Compound, Symmetry, Theory, Result
Hf2InN, R-3m, DFT (r2SCAN), In quadrupolar coupling constant CQ (absolute value) 452 MHz; highest In NQR frequency 75.4 MHz; Vzz(N) -0.06 ×10²¹ V/m²; N quadrupolar asymmetry parameter ηQ 0.00; N quadrupolar coupling constant CQ (absolute value) 0.028 MHz; highest N NQR frequency 0.021 MHz
Y5Al2Te, "I4/mcm, tetragonal", DFT (r2SCAN), electronic density of states N(EF) with SO coupling 0.86 per eV per atom